Calculated properties

C18H8B2N4O4 (space group P-1) (at 1 GPa) was studied in optB86b-vdW, where its calculated direct band gap equals 0.802 eV. HgSnF6 (space group R-3) was studied in QSGW, where its calculated direct band gap equals 7.571 eV.